Computed values

Formula  Symmetry  System  Functional  Remark  Result
tetragonal ordered Cs0.25K0.25Na0.5MgBi  I4mm  -  WC  -  calculated bandgap energy 0.21 eV
trigonal SiSb4Te7  P-3m1  biaxial ε∥ = -2.4%, (0001) plane  rev-vdW-DF2  -  average volume per atom 30.5 Å³/atom
cubic LuMn6Se8  Fm-3m  -1% strain applied along the [111] axis  PET-OMat-S (machine-learned potential)  not the ground state  average volume per atom 29.6 Å³/atom
orthorhombic MgPtSi  Pnma  -  MACE-MPA-0 (machine-learned potential)  -  GH 25.34 GPa; E_VRH 70.93 GPa; Poisson's ratio (Voigt–Reuss–Hill average) 0.399; vL (polycrystal) 4.232 km s⁻¹; S-wave velocity of the polycrystalline material 1.732 km s⁻¹; θD^el 230.6 K
rhombohedral AgErS2  R-3m  -  CHGNet 0.3.0 (machine-learned potential)  -  average volume per atom 21.4 Å³/atom
orthorhombic La2CoSn  Pnma  -  r²SCAN  -  calculated bandgap energy 0.00 eV
CsCl-type IrAl  -  under an applied pressure of 4 GPa  r²SCAN  without LO-TO splitting  highest-frequency Γ mode without LO–TO splitting 307 1/cm
NiNb2S4Se2  C2/m  +3.6% shear strain between [001] and [010]  r2SCAN+rVV10  -  density of states N(E) averaged over approximately EF ± 0.2 eV 0.175 states/eV per atom
rhombohedral NiMoO3  R-3  -  WC  -  density of states N(E) averaged over approximately EF ± 0.2 eV 0.377 states/eV per atom; spin polarization near the Fermi level 35.16 %; maximum spin magnetic moment on a single atom 1.136 Bohr magnetons
orthorhombic Ti2MoGe2Si4  C222  biaxial ε∥ = -1.5%, (100) plane  PBEsol  -  calculated bandgap energy 0.00 eV
orthorhombic ordered HgSe0.125Te0.875  Pmm2  -  r2SCAN+D4+SOC  -  enthalpy of formation -0.21 eV atom⁻¹
trigonal Pu2O2Te  P-3m1  -  HSE12s  -  net magnetic moment μ 2.00 Bohr magnetons per atom
tetragonal Ir2CoPt  P4mm  +−+− spin arrangement  LDA  -  calculated bandgap energy 0.00 eV
tetragonal CaScSb2  I4/mmm  biaxial ε∥ = +2.4%, (001) plane  LDA  -  density of states N(E) averaged over approximately EF ± 0.2 eV 0.695 states/eV per atom; half-trace of the in-plane stress tensor (compression negative) 2.172 GPa
TlAu2PO4  I-42m  -  HSEsol  -  calculated smallest direct gap 1.981 eV; median of the energy distribution of optical transitions 7.203 eV
trigonal MgLaNi2Ga2  P-3m1  -  RPA@r2SCAN  -  enthalpy of formation -0.47 eV atom⁻¹